Simulation summary

formula, symmetry, case, method, mean radial displacement of the defect's first coordination shell (positive outward) [Å], largest atomic shift in the host crystal [Å]
MgZn6O7, Imm2, "neutral Zn vacancy (site 1 of 3), 28-atom cell", DFT-r2SCAN, 0.221, 0.277
Sc4Pd3Zn, P4/mmm, "neutral Sc vacancy (next to 8 Pd and 6 Sc), 32-atom cell", DFT-r2SCAN, 0.007, 0.393
In2GaAlSb4, Pm, "neutral Al vacancy (site 2 of 2), 32-atom cell", DFT-r2SCAN, -0.205, 0.466
tetragonal Al4Pd3PtCa2, P-4m2, "neutral Ca_Al center (site 3 of 3), 40-atom host supercell", DFT-r2SCAN, 0.194, 0.640